Task: estimate the DFT (r2SCAN) result for Si migration by the vacancy mechanism in RuAl (Pm-3m) (on Al's site, paired with a vacancy of Al) (remark: not checked against measurements; a structure wasn't relaxed in its final electronic state; the vacancy wasn't relaxed in its final electronic state).
Answer: solute–vacancy binding enthalpy at 0 K (positive when the pair is bound) 0.01 eV

Task: estimate the rev-vdW-DF2 result for Si-terminated PtSi(011) with adsorbed cyclo[C(CH$_3$)(SiI$_2$)CHCHCHCH] (axes b < a < c).
Answer: d(Si_ads–Pt_surf), shortest 2.37 Å, d(I_ads–Si_surf), shortest 2.99 Å, d(C_ads–Si_surf), shortest 1.97 Å, largest C-C bond length inside the adsorbate 1.58 Å, C–Si bond length in the adsorbate 1.91 Å and length of the longest Si-I bond within the adsorbed species 2.59 Å

Q: What does r2SCAN+rVV10 give for a free-standing (001) film of 6 cation layers cut from brookite (Pbca) TiO2 (indexed on a 9.2 × 5.4 × 5.1 Å cell, with 2 × (O replaced by 2 F) on each face per 50 Å² cell) (remark: not checked against measurements)?
A: The longitudinal surface stress along the 5.44 Å edge of the surface cell (negative if compressive) is 0.73 N/m, the surface stress τ transverse to the 5.44 Å unit-cell edge (τ > 0 tensile) is 0.22 N/m and the shear surface stress along the 5.44 Å cell edge (absolute value) is 0.02 N/m.

Task: estimate the r2SCAN on r2SCAN+rVV10 geometries result for a Cl atom (in Cl3Hf; bonded to Hf; one of 3 alike) of the adsorbed product of the step HfCl4 → HfCl3* + Cl* on Cu(111) (clean surface) (1.14 nm⁻² coverage) (remark: the product may have lower forms).
Answer: initial-state Bader charge of Cl (no core hole) -0.60 e, final-state Bader charge of Cl, including the core-hole charge 0.02 e and Bader electrons gained by the adsorbate upon core-hole creation (overestimates the charge transfer) 0.64

Q: What does DFT (r2SCAN) give for a nitrogen vacancy in theta-TaN (remark: not checked against measurements)?
A: The relaxation volume is -0.2 Å3, the slope of the defect formation energy versus biaxial strain in the (001) plane (tensile positive) is 48 meV/% and the strain derivative of the defect formation energy under uniaxial tension along [100] is 17 meV/%.

Q: What does DD-r2SCAN give for a pair made of substitutional fluorine on the oxygen site and a hydrogen interstitial in ordered Hf$_{0.5}$Zr$_{0.5}$O$_2$ (Pc) (chemically ordered alloy, most stable configuration at every charge state) (remark: not checked against measurements)?
A: The minimum principal component of the elastic dipole tensor, charge state -2, Fermi level at the valence band maximum (positive for expansion) is 0.0 eV, the intermediate principal double-force moment of the defect (elastic dipole, positive = expansive), charge -2, Fermi level at the top of the valence band is 9.9 eV and the largest eigenvalue of the defect force-dipole tensor at charge -2, with the Fermi level at the valence band edge (positive when the defect expands the lattice) is 19.6 eV.

Q: What does hybrid DFT (HSE06) give for Ge on N's site in free-standing monolayer h-BN (remark: such sites, shapes and spins missed their lab check)?
A: The total spin magnetization for charge state -1 is 0.0 μ_B, the separation between the Ge atom and its closest neighbour, B, for q = -1 is 2.02 Å and the Bader (QTAIM) charge of the Ge atom, q = -1 is 0.06 e.

Task: estimate the ωB97X-D3(BJ) result for gaseous BMe(NH2)2 (name: diamino(methyl)borane).
Answer: zero-point vibrational energy 2.587 eV

Q: What does PBE0-D3(BJ)//ωB97X-D3(BJ) give for the gas-phase dissociative ionization e⁻ + AcOEt → OAc + C2H5⁺ + 2 e⁻ (parent molecule: ethyl acetate)?
A: The thermodynamic energy threshold E$_{thr}$ at 0 K is 11.72 eV.

Task: estimate the PBE0-D3(BJ)//ωB97X-D3(BJ) result for the gas-phase abstraction pathway from Ga(C$_2$H$_5$)$_3$ + OH to Ga(C$_2$H$_4$)(C$_2$H$_5$)$_2$ + H$_2$O.
Answer: enthalpy of reaction at 298 K -118.8 kJ mol⁻¹

Task: estimate the r2SCAN+rVV10 result for ClF$_3$ on a hydroxylated hexagonal La$_2$O$_3$(0001) slab with 10.0 surface OH per nm² (non-dissociative adsorption, θ = 0.83 nm⁻²) (remark: not checked against measurements; one of several forms of this termination; the surface is metastable, as it has a lower form; at best metastable, as a reacted form is lower in r2SCAN+rVV10).
Answer: E$_{ad}$ (negative values indicate attraction to the surface) -2.09 eV

Q: What does HSE06 + one-dimensional multiphonon theory give for substitutional phosphorus on the oxygen site in monoclinic HfO$_2$ (O site, CN = 3 (Hf), d$_{avg}$ = 2.08 Å, M = 1 μB (q = +2), 0 μB (q = +1), metastable at q = +1) (remark: it has rearranged away from the named sites; one charge is never the lowest (negative U); other routes probably dominate; such values missed their lab check badly, and real capture can be far faster)?
A: The σ$_n$ (direct multiphonon, 300 K, q = +2) is 1.3e-24 cm², the σ$_n$ (direct multiphonon, 450 K, q = +2) is 2.6e-23 cm² and the direct multiphonon electron capture coefficient at room temperature for the defect in charge state +2 is 1.2e-17 cm³/s.